Computed values

DFT-r2SCAN predicts that the (310) surface plane of tetragonal PrRh2Zn4 [P42/mnm] has a WF of 3.75 eV.